## a-InGaZnO<sub>4</sub> (low density, 5.24 g/cc), In atom (neighbours O at 2.09, 2.12, 2.16, 2.16 and 2.21 Å; nearest metal Ga at 3.00 Å; 4.37 Å from the defect) at interstitial H (charge 0; as H on metal; nearest metals Zn at 1.7 Å, Zn at 1.8 Å, In at 3.0 Å, Zn at 3.1 Å and Ga at 3.5 Å)
HSE06 on r2SCAN geometries results
remark: a learned potential made the glass; the structure isn't a minimum in HSE06; this method's Ga and In couplings were 30 to 70% too small in two measured radicals; the isotropic part lacks core polarization; this form is never the stable one in HSE06
¹¹⁵In hyperfine tensor average (A<sub>xx</sub> + A<sub>yy</sub> + A<sub>zz</sub>)/3: -53.3 MHz
¹¹⁵In HFCC (smallest-magnitude principal component): -47.2 MHz
¹¹⁵In HFCC (intermediate-magnitude principal component): -56.1 MHz
principal ¹¹⁵In hyperfine coupling constant of greatest magnitude: -56.5 MHz